First-principles data

Calculations on aluminium antimonide (P4₂/mnm) with HSE06 yield a theoretical largest gap near E_F of 1.326 eV and a theoretical HOMO-LUMO gap of 1.326 eV. When AlSb (F-43m) is measured, the band gap is 1.62 eV (300 K). With r²SCAN, we obtain for the neutral point defect V_{N} (site 3 of 4) in In₃AlN₄ (Pc) (32-atom supercell, referenced to the pure elements) a defect formation enthalpy ΔH_f of 2.70 eV. With LDA, we obtain for an ultrathin sheet of ZrTeHI (R3m) (layer number N = 1) a CBM effective mass of 1.22 mₑ. Calculations on a (100)-oriented surface of Sc₂Ni₂In (P4/mbm) (3.5 Å thick) with LDA yield an electron work function of 3.32 eV. With MACE-MPA-0 (machine-learned potential), we obtain for Zn₃CoTe₄O₁₂ (P1̄) a volume per atom of 12.7 Å³/atom. Calculations on the point defect Ga_{Zn} in BeZnSi₂As₄ (I4̄) (1 in every 4 substituted) with r²SCAN yield a unit-cell parameter a of 5.473 Å, a unit cell dimension c of 10.79 Å, an average distance from the impurity site to the 4 nearest atoms of 2.449 Å and a change in average atomic volume of 0.017 %. Calculations on double perovskite La₂NiTiO₆ with r²SCAN (remark: doubtful) yield an orientationally averaged effective hole mass (harmonic average) of 0.941 mₑ. Calculations on a (112̄0)-oriented surface of trimagnesium dinitride (R3̄c) (8.1 Å thick) with r²SCAN yield a surface energy per unit area of 1.68 J/m². With SevenNet-0 (machine-learned potential), we obtain for RbKGeF₆ (P3m1) a volume per atom of 16.3 Å³/atom. With PBEsol, we obtain for CaLaPd4Ga2 (P-6m2) a volume per atom of 19.4 Å³/atom. With r2SCAN+D3(BJ), we obtain for the (100) surface of Pd4Au3Al (I4/mmm) (4.1 Å film) (remark: doubtful) an electronic density of states near the Fermi level (within about 0.2 eV) of 0.253 states/eV per atom. Calculations on Zn₂Cd₄S₅Se (P1) with PET-OMAD-S (machine-learned potential) yield an E_f of -0.67 eV atom⁻¹. Calculations on the neutral point defect V_{Sr} in SrLaGe₄ (I4̄m2) (30 atoms/cell) with r²SCAN yield an electronic density of states near the Fermi level (within about 0.4 eV) of 0.305 states/eV per atom. With r2SCAN+D3(BJ)+SOC, we obtain for a (110)-oriented surface of Y₃Ru₂Au (P4/mmm) (4.8 Å thick) an electron work function of 2.87 eV. Calculations on the point defect P_{Te} (site 2 of 2) in Y₃SnTe₂ (C2/c) (1 in every 12 substituted) with r2SCAN+D3(BJ) yield a substitutional energy of -0.35 eV. Calculations on the (010) surface of ZrMnP (Pnma) (7.2 Å film) with PBEsol yield an electron work function of 4.01 eV. Calculations on Zr₅Fe₄Co (P4/mmm) with HSE06 yield an electronic density of states near the Fermi level (within about 0.2 eV) of 0.525 states/eV per atom, a spin polarization near the Fermi level of -4.62 % and a largest local magnetic moment (spin contribution) of 2.617 Bohr magnetons. Calculations on the neutral point defect Pb_{Mg} (next to 4 S and 2 Se) in Mg₂Pb₄S₅Se (Pmm2) (24 atoms/cell) with HSE06 yield a mean radial displacement of the defect's first coordination shell (positive outward) of 0.191 Å and a maximum displacement of a host atom from its unrelaxed position of 0.224 Å. With v2-sregTM, we obtain for the neutral point defect Sn_{Bi} in In₉SnBi₂ (P4/mmm) (24 atoms/cell) (remark: doubtful: the cells may differ in a second way, such as a distortion that only some of them made, so their differences needn't come from the stated change) an electronic density of states near the Fermi level (within about 0.4 eV) of 0.491 states/eV per atom. With LDA, we obtain for the (101) surface of Pt4AgCu5 (P4/mmm) (8.1 Å film) an electronic density of states near the Fermi level (within about 0.2 eV) of 0.807 states/eV per atom. Calculations on the point defect Cu_{Mg} (site 1 of 2) in Mg₃HfZr₁₂ (P4/mmm) (1 in every 6 substituted) with PET-MAD-S 1.6 (machine-learned potential) yield a substitutional energy of -0.17 eV. With SevenNet-l3i5 (machine-learned potential), we obtain for TaWCo4 (P-3m1) a volume per atom of 12.4 Å³/atom. With HSE06, we obtain for a (100)-oriented surface of LaAg₂Al₂ (I4/mmm) (9.0 Å thick) (remark: doubtful: it includes the strain energy of another functional's geometry) a surface energy per unit area of 1.21 J/m². With r²SCAN, we obtain for a (112̄0)-oriented surface of BaPt₃ (R3̄m) (9.1 Å thick) an electronic density of states near the Fermi level (within about 0.2 eV) of 0.720 states/eV per atom. Calculations on the neutral point defect V_{N} in molybdenum mononitride (P6₃/mmc) (32-atom supercell, N-rich conditions) with r²SCAN yield a defect formation enthalpy ΔH_f of 1.64 eV. Calculations on NiSnSb (Pmn2₁) with PBEsol yield a volume per atom of 20.3 Å³/atom. Calculations on La4Ga2Al (R-3m) with HSE06 yield an electronic density of states near the Fermi level (within about 0.2 eV) of 0.854 states/eV per atom. Calculations on SrMg₂In₆ (Immm) with r²SCAN yield a volume per atom of 27.6 Å³/atom. Calculations on a (010)-oriented surface of MgHg₂Se₃ (Imm2) (12.9 Å thick) with BEEF-vdW yield a theoretical minimum direct energy gap of 0.902 eV. Calculations on Na substituting for Ta (site 1 of 2) in SrTa4O11 (P6322) (1 in 8) with r2SCAN+D3(BJ) yield a total magnetic moment per cell of 4 Bohr magnetons and a largest local magnetic moment (spin contribution) of 0.502 Bohr magnetons. Calculations on a (100)-oriented surface of CaVAs₂O₈ (C2/m) (8.0 Å thick) with PBEsol yield a surface energy per unit area of 0.78 J/m². Calculations on a (001)-oriented surface of MnSbSe₂Br (Pnma) (12.7 Å thick) with HSE06 (remark: not the ground state) yield an average nearest-neighbor distance of 2.604 Å, a film thickness t from the outermost nuclear positions of 11.34 Å and a minimum distance between any two atoms of 2.495 Å.